According to PBEsol, Nb diffusion along the Σ7 (321)[-111] symmetric tilt grain boundary in bcc Mo (remark: the same calculation in r2SCAN missed its lab check) has a migration energy of the Nb–vacancy pair on Mo sites along [-111] of 1.90 eV, a migration energy of the Nb–vacancy pair on Mo sites along [1-45] of 2.18 eV and an Em of the Nb interstitial/interstitialcy along [-111] of 1.41 eV.